Computed values

1. Ag4Lu (I4/m): r2SCAN modulus of rigidity (G) 34 GPa, Young's modulus E 91 GPa
2. Ti2CrB2 (P4/mbm): r2SCAN modulus of rigidity (G) 180 GPa, Young's modulus E 420 GPa
3. InBiS (Pnma): r2SCAN+rVV10 modulus of rigidity (G) 18 GPa, Young's modulus E 45 GPa
4. GaAuLi (P-6m2): r2SCAN modulus of rigidity (G) 23 GPa, Young's modulus E 63 GPa